Relaxed structures from a DFT study of Mo substituting for Si at the Σ5 (310)[001] symmetric tilt grain boundary in fluorite CoSi2

They can include metastable forms and reference structures, such as a clean host or a free molecule. Learned potentials proposed many of the starting structures, and made any amorphous part.

A periodic cell (Co58MoSi115), relaxed in r2SCAN with the first 30 atoms held:
174
Lattice="10.6311 0 0 0 8.4046 0 0 0 24.8159" pbc="T T T"
Co 2.725 0.786 0.029
Si 3.656 7.072 0.006
Co 8.019 0.847 0.064
Si 0.061 6.964 0.959
Si 1.296 2.67 1.147
Si 9.299 2.707 1.142
Si 6.72 2.503 1.173
Si 3.938 2.69 1.153
Co 5.468 6.508 1.215
Co 7.831 4.404 1.833
Si 4.041 0.046 1.969
Si 6.635 0.032 1.978
Si 9.235 0.237 1.963
Si 1.421 0.259 1.953
Co 2.629 4.325 1.968
Co 8.079 4.057 22.852
Si 1.355 8.123 22.975
Si 9.35 8.109 22.986
Si 1.401 2.174 23.518
Si 9.254 2.189 23.509
Co 5.449 6.568 23.541
Si 6.733 2.352 23.583
Si 3.936 2.537 23.591
Co 0.077 6.292 23.7
Co 10.608 3.738 24.37
Si 6.377 4.64 24.621
Co 4.04 4.792 24.641
Si 8.87 5.306 24.746
Si 1.798 5.151 24.792
Si 7.248 7.15 24.793
Co 5.318 1.778 2.724
Co 10.61 1.855 2.804
Si 1.362 5.998 2.817
Si 9.262 6.001 2.78
Si 3.983 5.967 2.88
Si 6.684 6.012 3.003
Si 9.245 3.536 3.615
Co 2.663 7.723 3.634
Si 1.344 3.511 3.667
Si 3.988 3.474 3.673
Si 6.625 3.484 3.658
Co 8.01 7.73 3.673
Co 10.603 5.198 4.448
Si 1.319 0.992 4.495
Si 4.01 0.984 4.502
Si 6.637 0.985 4.51
Si 9.314 1.012 4.513
Co 5.321 5.152 4.564
Co 7.971 2.675 5.325
Si 1.324 6.873 5.316
Si 4.001 6.879 5.337
Co 2.663 2.646 5.353
Si 6.655 6.879 5.376
Si 9.311 6.881 5.356
Si 1.329 4.361 6.141
Co 5.331 0.152 6.207
Co 10.627 0.156 6.178
Si 3.991 4.31 6.202
Si 6.678 4.351 6.223
Si 9.307 4.362 6.177
Si 1.329 1.829 7.042
Co 2.672 6.029 6.992
Si 3.969 1.796 7.058
Si 6.688 1.819 7.067
Si 9.302 1.855 7.051
Co 7.994 6.061 7.051
Si 1.338 7.688 7.791
Co 5.354 3.492 7.891
Co 0.026 3.554 7.862
Si 4.005 7.706 7.899
Si 6.656 7.731 7.912
Si 9.304 7.76 7.883
Si 4.027 5.199 8.63
Si 1.363 5.223 8.681
Si 6.697 5.176 8.708
Si 9.368 5.265 8.696
Co 2.581 0.901 8.771
Co 8.003 1.013 8.824
Si 3.95 2.617 9.435
Si 1.348 2.692 9.535
Si 9.372 2.708 9.568
Co 5.327 6.843 9.623
Co 0.069 7.053 9.592
Si 6.656 2.754 9.685
Co 2.775 4.338 10.315
Si 6.588 0.139 10.393
Co 8.124 4.418 10.388
Si 3.9 0.12 10.523
Si 9.334 0.301 10.589
Si 1.378 0.275 10.695
Co 5.155 1.845 11.148
Si 1.377 6.024 11.086
Si 9.198 6.291 11.113
Si 6.671 5.939 11.193
Si 3.948 6.027 11.152
Co 0.049 2.071 11.381
Si 1.65 3.562 12.092
Co 10.362 4.711 12.099
Si 4.145 3.643 12.23
Si 8.77 3.151 12.297
Co 6.542 3.62 12.261
Si 6.946 1.36 12.433
Co 2.628 7.394 12.431
Co 7.874 7.676 12.456
Mo 2.393 1.446 13.187
Si 10.497 1.456 13.434
Co 5.101 1.794 13.601
Si 1.256 5.659 13.557
Si 6.647 5.694 13.552
Si 3.901 5.809 13.567
Si 9.194 5.856 13.589
Co 2.725 4.015 14.23
Si 4.033 8.281 14.315
Co 8.001 4.072 14.35
Si 1.363 8.004 14.362
Si 9.169 8.177 14.408
Si 6.549 8.35 14.381
Co 5.293 6.587 15.122
Si 6.589 2.437 15.218
Co 10.597 6.562 15.23
Si 9.207 2.418 15.284
Si 1.343 2.483 15.262
Si 3.953 2.431 15.371
Co 2.61 0.695 15.942
Si 1.343 4.898 16.044
Si 3.964 4.92 16.047
Co 7.915 0.696 16.054
Si 6.634 4.918 16.061
Si 9.258 4.892 16.077
Co 10.627 3.212 16.871
Co 5.3 3.265 16.939
Si 1.317 7.425 16.907
Si 3.975 7.443 16.868
Si 6.592 7.414 16.897
Si 9.268 7.428 16.918
Si 1.324 1.516 17.718
Si 3.959 1.522 17.726
Si 9.275 1.536 17.736
Si 6.612 1.552 17.748
Co 2.659 5.756 17.721
Co 7.935 5.754 17.746
Si 1.33 4.055 18.555
Si 3.97 4.077 18.617
Si 6.623 4.08 18.613
Si 9.273 4.05 18.553
Co 5.282 8.261 18.591
Co 10.625 8.263 18.569
Co 2.646 2.353 19.399
Co 7.953 2.381 19.43
Si 1.33 6.577 19.428
Si 9.288 6.583 19.42
Si 3.971 6.576 19.459
Si 6.636 6.596 19.464
Si 1.341 0.665 20.243
Si 9.292 0.699 20.227
Co 10.607 4.871 20.214
Si 3.996 0.717 20.3
Si 6.617 0.71 20.272
Co 5.298 4.893 20.331
Si 1.276 3.154 21.054
Si 3.909 3.237 21.097
Si 6.682 3.246 21.12
Si 9.321 3.171 21.085
Co 2.662 7.44 21.168
Co 8.015 7.468 21.156
Si 1.312 5.742 21.847
Si 6.726 5.707 21.893
Si 9.325 5.728 21.913
Co 10.627 1.369 21.958
Co 5.309 1.627 22.034
Si 3.95 5.662 22.056
Co 2.452 4.037 22.772
Si 4.025 8.313 22.779
Si 6.653 8.322 22.752

A periodic cell (Co58MoSi115), relaxed in r2SCAN with the first 30 atoms held:
174
Lattice="10.6311 0 0 0 8.4046 0 0 0 24.8159" pbc="T T T"
Co 2.725 0.786 0.029
Si 3.656 7.072 0.006
Co 8.019 0.847 0.064
Si 0.061 6.964 0.959
Si 1.296 2.67 1.147
Si 9.299 2.707 1.142
Si 6.72 2.503 1.173
Si 3.938 2.69 1.153
Co 5.468 6.508 1.215
Co 7.831 4.404 1.833
Si 4.041 0.046 1.969
Si 6.635 0.032 1.978
Si 9.235 0.237 1.963
Si 1.421 0.259 1.953
Co 2.629 4.325 1.968
Co 8.079 4.057 22.852
Si 1.355 8.123 22.975
Si 9.35 8.109 22.986
Si 1.401 2.174 23.518
Si 9.254 2.189 23.509
Co 5.449 6.568 23.541
Si 6.733 2.352 23.583
Si 3.936 2.537 23.591
Co 0.077 6.292 23.7
Co 10.608 3.738 24.37
Si 6.377 4.64 24.621
Co 4.04 4.792 24.641
Si 8.87 5.306 24.746
Si 1.798 5.151 24.792
Si 7.248 7.15 24.793
Co 5.313 1.779 2.723
Co 10.604 1.857 2.805
Si 1.356 5.996 2.818
Si 9.255 6.004 2.781
Si 3.971 5.974 2.877
Si 6.674 6.01 3.007
Si 9.233 3.534 3.623
Co 2.651 7.724 3.636
Si 1.336 3.515 3.665
Si 3.979 3.477 3.673
Si 6.609 3.488 3.662
Co 7.995 7.735 3.672
Co 10.598 5.2 4.45
Si 1.314 1 4.495
Si 3.991 0.993 4.499
Si 6.614 0.984 4.516
Si 9.301 1.014 4.512
Co 5.292 5.157 4.566
Co 7.941 2.672 5.336
Si 1.318 6.875 5.329
Si 3.969 6.874 5.349
Si 9.303 6.89 5.341
Co 2.656 2.658 5.351
Si 6.614 6.897 5.367
Co 5.284 0.165 6.214
Co 10.628 0.164 6.176
Si 3.961 4.332 6.227
Si 6.624 4.338 6.224
Si 1.32 4.371 6.153
Si 9.277 4.366 6.152
Si 9.275 1.843 7.037
Si 1.315 1.851 7.037
Co 2.647 6.043 7.043
Co 7.95 6.059 6.998
Si 3.938 1.828 7.09
Si 6.637 1.829 7.082
Co 10.628 3.558 7.847
Si 1.325 7.731 7.824
Si 9.255 7.749 7.817
Co 5.292 3.514 7.938
Si 3.967 7.726 7.9
Si 6.605 7.72 7.925
Si 9.341 5.296 8.628
Si 3.935 5.186 8.733
Si 6.636 5.216 8.658
Si 1.293 5.255 8.701
Co 2.561 0.976 8.811
Co 7.963 0.953 8.792
Si 3.905 2.71 9.549
Si 9.288 2.667 9.468
Si 1.251 2.709 9.582
Si 6.666 2.725 9.649
Co 10.604 7.111 9.568
Co 5.299 6.848 9.655
Co 8.086 4.416 10.244
Si 3.99 0.151 10.371
Si 6.64 0.178 10.547
Co 2.549 4.374 10.469
Si 1.263 0.322 10.648
Si 9.184 0.301 10.675
Si 9.233 6.179 11.07
Si 1.374 6.264 11.094
Co 5.24 1.891 11.185
Si 6.666 5.872 11.164
Si 3.888 6.099 11.187
Co 10.484 2.083 11.371
Co 0.116 4.674 11.965
Si 8.815 3.538 12.167
Co 6.539 3.67 12.207
Si 1.773 3.074 12.347
Si 4.227 3.817 12.253
Si 3.431 1.273 12.418
Co 7.904 7.411 12.44
Co 2.606 7.588 12.497
Mo 8.118 1.473 13.256
Si 0.035 1.427 13.424
Si 9.349 5.668 13.542
Co 5.315 1.738 13.59
Si 1.347 5.729 13.551
Si 6.684 5.666 13.553
Si 3.896 5.904 13.587
Co 2.753 4.045 14.268
Co 7.991 4.023 14.319
Si 6.531 8.276 14.304
Si 9.242 7.989 14.366
Si 1.394 8.146 14.41
Si 4.01 8.345 14.391
Co 5.327 6.587 15.127
Si 1.421 2.418 15.234
Co 0.025 6.521 15.216
Si 4.009 2.386 15.296
Si 6.64 2.427 15.272
Si 9.303 2.457 15.298
Co 8.002 0.684 15.942
Si 1.401 4.873 16.041
Co 2.662 0.678 16.064
Si 4.016 4.901 16.055
Si 6.673 4.917 16.057
Si 9.284 4.887 16.06
Co 0.042 3.212 16.865
Co 5.342 3.241 16.924
Si 1.345 7.396 16.911
Si 4.028 7.416 16.907
Si 6.652 7.432 16.864
Si 9.313 7.412 16.902
Si 1.35 1.522 17.745
Si 4.008 1.534 17.748
Si 6.679 1.517 17.71
Si 9.312 1.517 17.713
Co 2.701 5.735 17.73
Co 7.969 5.755 17.738
Si 9.306 4.044 18.542
Si 1.361 4.05 18.563
Si 4.01 4.057 18.608
Si 6.656 4.076 18.603
Co 0.013 8.252 18.565
Co 5.349 8.257 18.589
Co 2.673 2.36 19.421
Co 7.983 2.364 19.402
Si 1.36 6.572 19.424
Si 9.311 6.577 19.421
Si 4.004 6.582 19.462
Si 6.67 6.581 19.46
Si 1.361 0.664 20.244
Si 9.315 0.689 20.221
Co 10.626 4.867 20.213
Si 4.026 0.705 20.287
Si 6.645 0.713 20.278
Co 5.323 4.885 20.321
Si 1.289 3.151 21.061
Si 3.931 3.241 21.106
Si 6.706 3.234 21.105
Si 9.33 3.169 21.075
Co 2.679 7.44 21.171
Co 8.032 7.465 21.152
Si 1.325 5.745 21.848
Si 6.733 5.708 21.893
Si 9.337 5.722 21.91
Co 0.001 1.368 21.957
Co 5.32 1.625 22.032
Si 3.967 5.658 22.049
Si 6.661 8.315 22.748
Co 2.46 4.039 22.773
Si 4.032 8.317 22.78

A periodic cell (Co58MoSi115), relaxed in r2SCAN with the first 30 atoms held:
174
Lattice="10.6311 0 0 0 8.4046 0 0 0 24.8159" pbc="T T T"
Co 2.725 0.786 0.029
Si 3.656 7.072 0.006
Co 8.019 0.847 0.064
Si 0.061 6.964 0.959
Si 1.296 2.67 1.147
Si 9.299 2.707 1.142
Si 6.72 2.503 1.173
Si 3.938 2.69 1.153
Co 5.468 6.508 1.215
Co 7.831 4.404 1.833
Si 4.041 0.046 1.969
Si 6.635 0.032 1.978
Si 9.235 0.237 1.963
Si 1.421 0.259 1.953
Co 2.629 4.325 1.968
Co 8.079 4.057 22.852
Si 1.355 8.123 22.975
Si 9.35 8.109 22.986
Si 1.401 2.174 23.518
Si 9.254 2.189 23.509
Co 5.449 6.568 23.541
Si 6.733 2.352 23.583
Si 3.936 2.537 23.591
Co 0.077 6.292 23.7
Co 10.608 3.738 24.37
Si 6.377 4.64 24.621
Co 4.04 4.792 24.641
Si 8.87 5.306 24.746
Si 1.798 5.151 24.792
Si 7.248 7.15 24.793
Co 5.313 1.776 2.721
Co 10.604 1.847 2.808
Si 1.355 5.992 2.817
Si 9.254 5.999 2.776
Si 3.973 5.972 2.876
Si 6.674 6.006 3.006
Si 9.233 3.526 3.615
Co 2.648 7.715 3.638
Si 1.334 3.508 3.657
Si 3.979 3.47 3.669
Si 6.61 3.483 3.656
Co 8.002 7.725 3.673
Co 10.594 5.192 4.438
Si 1.295 0.971 4.513
Si 3.991 0.979 4.491
Si 6.619 0.973 4.503
Si 9.315 0.993 4.527
Co 5.296 5.15 4.563
Co 2.646 2.643 5.336
Co 7.949 2.66 5.32
Si 1.31 6.859 5.331
Si 9.301 6.865 5.349
Si 3.958 6.855 5.354
Si 6.636 6.871 5.372
Si 9.288 4.346 6.15
Si 1.308 4.35 6.133
Co 5.297 0.139 6.194
Co 10.614 0.111 6.226
Si 3.946 4.328 6.203
Si 6.647 4.338 6.213
Si 1.312 1.809 7.015
Si 3.954 1.805 7.037
Si 6.636 1.821 7.046
Si 9.277 1.82 7.027
Co 2.61 6.021 7.047
Co 7.984 6.042 7.031
Co 0.006 3.515 7.816
Co 5.297 3.509 7.882
Si 1.268 7.669 7.928
Si 3.97 7.691 7.869
Si 6.618 7.696 7.886
Si 9.302 7.701 7.939
Co 2.593 0.934 8.729
Si 1.299 5.189 8.729
Si 3.934 5.161 8.699
Si 6.661 5.173 8.678
Si 9.326 5.202 8.668
Co 7.954 0.97 8.76
Si 3.884 2.682 9.439
Si 1.28 2.664 9.531
Si 9.312 2.672 9.491
Si 6.643 2.729 9.595
Co 5.285 6.809 9.589
Co 10.616 6.858 9.741
Co 8.083 4.361 10.338
Si 3.969 0.13 10.379
Si 6.539 0.14 10.365
Si 1.362 0.24 10.503
Si 9.17 0.276 10.533
Co 2.591 4.311 10.462
Co 5.15 1.948 11.123
Si 8.968 6.225 11.136
Si 6.58 5.859 11.196
Si 3.956 6.066 11.19
Co 10.568 2.006 11.317
Si 1.556 6.141 11.262
Co 10.578 4.614 11.48
Si 8.844 3.277 12.307
Co 6.585 3.678 12.275
Si 4.282 3.858 12.277
Si 3.378 1.409 12.405
Si 6.922 1.42 12.396
Si 1.635 3.279 12.413
Co 2.776 7.67 12.401
Co 7.709 7.725 12.358
Mo 10.585 7.678 12.422
Si 10.588 1.546 13.456
Si 9.777 5.363 13.493
Co 5.154 1.99 13.629
Si 6.729 5.782 13.579
Si 3.819 5.951 13.637
Co 2.894 3.909 14.251
Co 8.082 4.127 14.337
Si 1.555 8.091 14.345
Si 9.032 8.143 14.327
Si 4.042 0.011 14.357
Si 6.538 8.401 14.352
Co 5.311 6.649 15.143
Co 10.622 6.627 15.099
Si 1.407 2.429 15.217
Si 9.252 2.423 15.259
Si 6.675 2.507 15.255
Si 3.989 2.395 15.451
Si 1.399 4.927 15.884
Co 7.944 0.713 16.019
Co 2.656 0.681 16.062
Si 4.02 4.938 16.06
Si 6.68 4.965 16.053
Si 9.334 4.952 16.058
Co 0.04 3.241 16.838
Si 9.324 7.436 16.842
Si 1.313 7.398 16.855
Si 4.017 7.441 16.92
Si 6.628 7.447 16.906
Co 5.357 3.286 16.967
Si 1.333 1.545 17.731
Si 6.655 1.556 17.747
Si 9.315 1.557 17.71
Co 2.668 5.756 17.703
Co 7.988 5.789 17.742
Si 4.006 1.548 17.784
Si 1.35 4.069 18.528
Si 9.314 4.062 18.526
Co 0.008 8.263 18.544
Si 3.987 4.093 18.616
Si 6.675 4.118 18.617
Co 5.327 8.276 18.614
Co 2.658 2.378 19.422
Co 7.987 2.395 19.417
Si 1.35 6.587 19.413
Si 3.984 6.588 19.45
Si 9.318 6.596 19.419
Si 6.669 6.604 19.463
Si 1.353 0.674 20.231
Si 9.313 0.705 20.207
Co 10.627 4.879 20.21
Si 4.01 0.724 20.307
Si 6.648 0.73 20.284
Co 5.318 4.907 20.326
Si 1.281 3.162 21.06
Si 6.697 3.25 21.111
Si 9.336 3.18 21.081
Si 3.929 3.252 21.105
Co 2.672 7.448 21.166
Co 8.039 7.476 21.156
Si 1.324 5.751 21.845
Si 6.739 5.72 21.895
Si 9.335 5.727 21.909
Co -0.001 1.367 21.954
Co 5.318 1.632 22.035
Si 3.958 5.668 22.053
Si 6.66 8.32 22.75
Co 2.458 4.042 22.774
Si 4.028 8.32 22.781

A periodic cell (Co58MoSi115), relaxed in r2SCAN with the first 30 atoms held:
174
Lattice="10.6311 0 0 0 8.4046 0 0 0 24.8159" pbc="T T T"
Co 2.725 0.786 0.029
Si 3.656 7.072 0.006
Co 8.019 0.847 0.064
Si 0.061 6.964 0.959
Si 1.296 2.67 1.147
Si 9.299 2.707 1.142
Si 6.72 2.503 1.173
Si 3.938 2.69 1.153
Co 5.468 6.508 1.215
Co 7.831 4.404 1.833
Si 4.041 0.046 1.969
Si 6.635 0.032 1.978
Si 9.235 0.237 1.963
Si 1.421 0.259 1.953
Co 2.629 4.325 1.968
Co 8.079 4.057 22.852
Si 1.355 8.123 22.975
Si 9.35 8.109 22.986
Si 1.401 2.174 23.518
Si 9.254 2.189 23.509
Co 5.449 6.568 23.541
Si 6.733 2.352 23.583
Si 3.936 2.537 23.591
Co 0.077 6.292 23.7
Co 10.608 3.738 24.37
Si 6.377 4.64 24.621
Co 4.04 4.792 24.641
Si 8.87 5.306 24.746
Si 1.798 5.151 24.792
Si 7.248 7.15 24.793
Co 5.314 1.775 2.721
Co 10.605 1.847 2.809
Si 1.353 5.989 2.818
Si 9.258 5.996 2.778
Si 3.974 5.969 2.876
Si 6.674 6.004 3.005
Si 9.233 3.523 3.616
Co 2.648 7.712 3.638
Si 1.337 3.504 3.661
Si 3.978 3.467 3.67
Si 6.612 3.479 3.658
Co 8.004 7.722 3.673
Co 10.594 5.183 4.44
Si 1.298 0.968 4.511
Si 3.993 0.975 4.489
Si 6.621 0.969 4.502
Si 9.318 0.987 4.527
Co 5.297 5.146 4.563
Co 2.648 2.635 5.339
Co 7.953 2.652 5.321
Si 1.309 6.85 5.331
Si 3.957 6.847 5.352
Si 6.639 6.866 5.369
Si 9.303 6.859 5.351
Si 1.307 4.343 6.146
Co 5.297 0.132 6.189
Co 10.62 0.106 6.218
Si 3.949 4.317 6.201
Si 6.651 4.328 6.209
Si 9.293 4.337 6.157
Si 1.315 1.797 7.023
Si 3.956 1.794 7.041
Si 6.642 1.805 7.047
Si 9.281 1.809 7.031
Co 2.61 6.007 7.04
Co 7.982 6.033 7.028
Co 0.009 3.502 7.823
Co 5.306 3.496 7.875
Si 1.278 7.652 7.927
Si 3.973 7.676 7.86
Si 6.616 7.683 7.883
Si 9.311 7.691 7.929
Co 2.604 0.919 8.739
Si 3.926 5.146 8.692
Si 6.659 5.16 8.673
Si 9.335 5.19 8.666
Co 7.956 0.953 8.763
Si 1.298 5.187 8.802
Si 3.905 2.671 9.441
Si 1.278 2.631 9.542
Si 9.316 2.662 9.494
Si 6.638 2.711 9.595
Co 5.28 6.791 9.588
Co 10.595 6.89 9.688
Co 8.071 4.345 10.333
Si 3.965 0.091 10.373
Si 6.552 0.097 10.365
Co 2.634 4.265 10.429
Si 1.397 0.14 10.519
Si 9.186 0.277 10.529
Co 5.166 1.89 11.126
Si 3.814 6.073 11.116
Si 9.01 6.212 11.056
Si 6.559 5.84 11.187
Co 10.568 2.022 11.335
Co 10.624 4.738 11.7
Si 4.277 3.813 12.23
Si 1.706 3.227 12.305
Si 8.881 3.331 12.32
Co 6.595 3.628 12.262
Si 3.395 1.323 12.396
Si 6.95 1.371 12.388
Co 7.765 7.656 12.388
Mo 10.62 7.706 12.423
Co 2.744 7.597 12.46
Si 1.392 5.669 13.324
Si 10.581 1.592 13.456
Si 9.388 5.617 13.483
Co 5.167 1.927 13.619
Si 6.694 5.768 13.563
Si 3.933 5.933 13.57
Co 2.809 4.027 14.224
Si 9.068 8.186 14.334
Co 8.001 4.118 14.359
Si 1.528 8.213 14.369
Si 4.033 8.396 14.376
Si 6.55 8.392 14.365
Co 0.03 6.618 15.03
Co 5.319 6.648 15.149
Si 1.417 2.451 15.223
Si 6.645 2.487 15.265
Si 9.238 2.456 15.256
Si 3.976 2.442 15.408
Si 1.377 4.944 15.943
Co 7.959 0.721 16.019
Si 9.326 4.959 16.027
Co 2.659 0.714 16.072
Si 4.012 4.952 16.054
Si 6.66 4.966 16.074
Co 0.038 3.265 16.832
Si 1.315 7.423 16.848
Si 9.335 7.443 16.835
Si 4.014 7.455 16.915
Si 6.637 7.456 16.904
Co 5.336 3.295 16.969
Si 1.329 1.566 17.734
Si 6.653 1.571 17.745
Si 9.318 1.572 17.708
Co 2.657 5.772 17.698
Co 8.001 5.798 17.728
Si 4.007 1.563 17.777
Si 1.345 4.08 18.543
Si 9.313 4.073 18.527
Co 0.011 8.273 18.532
Si 3.98 4.107 18.617
Si 6.675 4.124 18.608
Co 5.33 8.283 18.606
Co 2.658 2.388 19.421
Co 7.99 2.403 19.415
Si 1.346 6.596 19.416
Si 3.984 6.6 19.446
Si 9.32 6.607 19.418
Si 6.674 6.61 19.454
Si 1.351 0.681 20.228
Si 9.316 0.71 20.204
Co 10.624 4.888 20.215
Si 4.011 0.73 20.3
Si 6.65 0.737 20.28
Co 5.318 4.918 20.322
Si 1.28 3.167 21.062
Si 9.336 3.185 21.082
Si 3.932 3.259 21.104
Si 6.696 3.256 21.109
Co 2.671 7.453 21.165
Co 8.037 7.481 21.152
Si 1.327 5.754 21.846
Si 6.741 5.724 21.893
Si 9.332 5.731 21.911
Co 0 1.369 21.955
Co 5.318 1.635 22.032
Si 3.956 5.672 22.051
Si 6.659 8.322 22.748
Co 2.458 4.044 22.774
Si 4.03 8.322 22.78

A periodic cell (Co58MoSi115), relaxed in r2SCAN with the first 30 atoms held:
174
Lattice="10.6311 0 0 0 8.4046 0 0 0 24.8159" pbc="T T T"
Co 2.725 0.786 0.029
Si 3.656 7.072 0.006
Co 8.019 0.847 0.064
Si 0.061 6.964 0.959
Si 1.296 2.67 1.147
Si 9.299 2.707 1.142
Si 6.72 2.503 1.173
Si 3.938 2.69 1.153
Co 5.468 6.508 1.215
Co 7.831 4.404 1.833
Si 4.041 0.046 1.969
Si 6.635 0.032 1.978
Si 9.235 0.237 1.963
Si 1.421 0.259 1.953
Co 2.629 4.325 1.968
Co 8.079 4.057 22.852
Si 1.355 8.123 22.975
Si 9.35 8.109 22.986
Si 1.401 2.174 23.518
Si 9.254 2.189 23.509
Co 5.449 6.568 23.541
Si 6.733 2.352 23.583
Si 3.936 2.537 23.591
Co 0.077 6.292 23.7
Co 10.608 3.738 24.37
Si 6.377 4.64 24.621
Co 4.04 4.792 24.641
Si 8.87 5.306 24.746
Si 1.798 5.151 24.792
Si 7.248 7.15 24.793
Co 5.315 1.775 2.72
Co 10.607 1.848 2.809
Si 1.356 5.991 2.815
Si 9.259 5.996 2.777
Si 3.975 5.969 2.876
Si 6.678 6.006 3.004
Si 9.237 3.525 3.617
Co 2.651 7.714 3.636
Si 1.341 3.504 3.66
Si 3.984 3.469 3.668
Si 6.616 3.479 3.659
Co 8.006 7.723 3.672
Co 10.601 5.187 4.439
Si 1.304 0.971 4.512
Si 3.997 0.976 4.491
Si 6.627 0.973 4.5
Si 9.321 0.988 4.526
Co 5.303 5.147 4.562
Co 2.659 2.64 5.342
Co 7.958 2.654 5.324
Si 1.319 6.855 5.332
Si 3.968 6.855 5.348
Si 9.31 6.861 5.346
Si 6.642 6.868 5.369
Si 1.318 4.347 6.132
Co 5.309 0.141 6.188
Co 10.621 0.107 6.218
Si 3.967 4.318 6.209
Si 6.658 4.332 6.211
Si 9.298 4.342 6.159
Si 1.325 1.797 7.018
Si 3.971 1.804 7.046
Si 9.284 1.804 7.032
Co 2.63 6.018 7.042
Co 7.991 6.033 7.018
Si 6.652 1.81 7.055
Co 0.014 3.495 7.81
Co 5.333 3.504 7.895
Si 1.265 7.659 7.919
Si 3.99 7.682 7.858
Si 6.632 7.695 7.877
Si 9.296 7.697 7.933
Co 2.601 0.918 8.737
Si 1.305 5.162 8.692
Si 3.962 5.15 8.688
Si 6.714 5.165 8.697
Si 9.342 5.197 8.69
Co 7.958 0.968 8.784
Si 3.925 2.663 9.446
Si 9.335 2.642 9.495
Si 1.29 2.664 9.527
Si 6.676 2.758 9.645
Co 5.319 6.798 9.578
Co 10.608 6.865 9.68
Si 3.989 0.089 10.345
Si 6.582 0.099 10.393
Co 2.632 4.292 10.437
Co 8.135 4.366 10.362
Si 9.152 0.143 10.544
Si 1.336 0.254 10.487
Si 1.553 6.159 11.039
Co 5.183 1.875 11.128
Si 6.729 5.949 11.152
Si 4.008 6.025 11.171
Co 10.569 2.011 11.325
Co 0.087 4.667 11.774
Co 6.6 3.65 12.222
Si 4.27 3.773 12.241
Si 1.734 3.149 12.344
Si 8.873 3.322 12.334
Si 3.405 1.277 12.375
Si 6.967 1.393 12.413
Co 2.723 7.546 12.43
Co 7.748 7.664 12.447
Mo 10.578 7.693 12.416
Si 9.266 5.7 13.333
Si 10.568 1.579 13.449
Si 1.332 5.59 13.487
Si 6.671 5.762 13.54
Co 5.16 1.925 13.62
Si 3.929 5.918 13.592
Co 2.824 4.022 14.24
Si 1.516 8.191 14.347
Co 7.985 4.113 14.35
Si 9.059 8.18 14.353
Si 4.025 8.39 14.38
Si 6.543 8.392 14.373
Co 0.01 6.605 15.028
Si 1.404 2.446 15.209
Co 5.31 6.646 15.152
Si 6.634 2.482 15.276
Si 9.222 2.451 15.254
Si 3.971 2.431 15.417
Co 7.948 0.72 16.034
Si 1.361 4.929 15.985
Si 9.304 4.96 16.001
Co 2.639 0.704 16.056
Si 4.01 4.947 16.07
Si 6.651 4.961 16.07
Co 0.023 3.259 16.825
Si 1.3 7.417 16.847
Si 9.322 7.436 16.838
Si 4 7.453 16.917
Si 6.625 7.451 16.906
Co 5.326 3.287 16.978
Si 1.32 1.56 17.727
Si 9.31 1.57 17.713
Co 2.646 5.771 17.705
Co 7.989 5.79 17.727
Si 3.99 1.555 17.777
Si 6.642 1.565 17.753
Si 1.332 4.072 18.545
Si 9.305 4.07 18.522
Co 0.002 8.269 18.532
Si 3.972 4.104 18.622
Si 6.667 4.121 18.612
Co 5.318 8.279 18.608
Co 2.645 2.384 19.419
Co 7.982 2.401 19.418
Si 1.338 6.595 19.419
Si 3.976 6.596 19.449
Si 9.31 6.602 19.416
Si 6.667 6.607 19.455
Si 1.344 0.677 20.227
Si 9.31 0.708 20.207
Co 10.616 4.886 20.213
Si 4.003 0.73 20.301
Si 6.642 0.732 20.28
Co 5.312 4.915 20.325
Si 1.274 3.166 21.064
Si 9.331 3.182 21.081
Si 3.925 3.255 21.103
Si 6.692 3.255 21.111
Co 2.666 7.451 21.166
Co 8.032 7.479 21.153
Si 1.321 5.751 21.845
Si 6.738 5.721 21.894
Si 9.329 5.732 21.911
Co 10.629 1.368 21.955
Co 5.315 1.634 22.033
Si 3.953 5.671 22.054
Si 6.657 8.322 22.749
Co 2.457 4.043 22.774
Si 4.028 8.32 22.779
